First-principles data

Compound & Symmetry & Theory & Result \\
\hline
CaNi$_2$O$_4$ & P$\bar{1}$ & r²SCAN+U & site-averaged Ni spin moment (incl. induced contributions) 1 Bohr magnetons \\
Br$_8$KReTl$_2$ & P2/m & r2SCAN meta-GGA & site-averaged Re spin moment (incl. induced contributions) 1.99 Bohr magnetons \\